| compound | symmetry | functional | result |
|---|---|---|---|
| Hg2InAlF4 | No. 1 | PBEsol | lowest optical phonon at the zone centre (negative if imaginary) 13.95 cm⁻¹ |
| Ba6MgZnO8 | No. 155 | PBEsol | static dielectric constant 30.7 |